Simulation summary

M06-HF predicts that Sn2Zn2TeSSe2 [P3m1] (1 + 1 superlattice) (remark: doubtful) has a theoretical E_gap of 4.4 eV.

DFT-LDA predicts that Mo₃WS₄Se₄ [Pm, no. 6] has a theoretical E_gap of 0.9 eV.

r²SCAN predicts that VMnCr [Cmmm, no. 65] (1/1 superlattice) has a theoretical E_gap of 0.0 eV.

TPSSh gives Cs₂AgCuTe₂ [P6̄m2, no. 187] a theoretical E_gap of 1.2 eV.